NiIBr [#87] / r2SCAN+rVV10 / calculated minimum direct energy gap 1.30 eV
Li2TiF6 [#136] / hybrid DFT (HSE06) / calculated minimum direct energy gap 6.79 eV
ZnSiF6 [R-3] / DFT (PBE) / calculated minimum direct energy gap 5.74 eV
Ba4Nb2WO12 [R3m] / hybrid DFT (HSE06) / calculated minimum direct energy gap 4.18 eV
LiV2O4 spinel / r2SCAN+U / calculated minimum direct energy gap 0.09 eV
Ba2NBr [#166] / HSEsol / calculated minimum direct energy gap 1.80 eV / ρ 5.43 g cm⁻³
Cs2CdSe2 [Ibam] / hybrid DFT (HSE06) / calculated minimum direct energy gap 3.01 eV
Cs2AgAlF6 [#166] / hybrid DFT (HSE06) / calculated minimum direct energy gap 5.51 eV